[r2SCAN with a full core hole] a-InGaZnO (In:Ga:Zn = 5:1:3), O atom (neighbours Zn at 2.05 Å (which has 4 O), In at 2.15 Å (6 O), In at 2.21 Å (5 O), In at 2.27 Å (6 O); 2.4 Å from the defect) at an O vacancy (charge +2; the missing O was bonded to 4 In; nearest metals In at 2.2 Å, In at 2.4 Å, In at 2.4 Å, In at 2.4 Å and Zn at 3.6 Å), 1 eV line broadening, absolute energy scale set by the measured peak of ZnO (remark: not checked against measurements; a learned potential made the glass): σ_peak (O K-edge absorption, 1st of 3 peaks) = 1.08 Mb, oxygen K-edge photoabsorption cross section at peak 2 of 3 = 0.85 Mb, oxygen K-edge X-ray absorption cross section at peak 3 of 3 = 0.34 Mb
[a mean-field microkinetic model on rev-vdW-DF2 (worse than guessing on published processes)] thermal ALD of CuAl2 on Al-terminated θ-CuAl2(001) from Cu(dmap)2, then Al(CH3)3, doses: 10 Pa for 2 s then 100 Pa for 10 s, with 5 s purges, dmap: 1-dimethylamino-2-propoxide (remark: this model missed its lab check; the precursor already loosens a ligand as it lands; the model has no sink for the precursor's carbon, so any that stays limits growth; saturation is unsure, as dense layers rebuild the surface; no growth of CuAl2, with solid C favoured; that may be false, as this functional puts deposition too far uphill; not yet steady): net growth per cycle of aluminum at a deposition temperature of 200 °C = 0.00 atoms/nm², net growth per cycle of copper at a deposition temperature of 200 °C = 0.038 atoms/nm²
[r2SCAN+rVV10] amorphous Si4O5N2, one N2 molecule, at one cell's bottleneck, in a ring of 7 Si, 3 N and 4 O atoms, centred 2.18 Å from the nearest atom of the undisturbed glass, closest contact N to O 2.36 Å (remark: not checked against measurements; a learned potential made the glass): permeation barrier (highest point on the lowest-barrier path through the glass, relative to the free gas) = 2.25 eV, bottleneck energy of the easiest diffusion path through the glass, relative to the most stable site = 2.34 eV, permeation-barrier zero-point correction ΔE_ZPE = 0.07 eV
[r2SCAN+rVV10] Au(111) + 0.9 Cl nm⁻² (terrace), etch step *AuCl2 + *Cl → AuCl3(g) (the Au is an adatom, and takes Cl from the terrace), surface unit cell of 1.16 nm²: ΔZPE of reaction with the products at infinite separation = -0.01 eV